Simulation summary

SnGeSe4 in P-3m1, +1% biaxial strain in the (0001) plane
functional: DFT-LDA
calculated band gap: 0.00 eV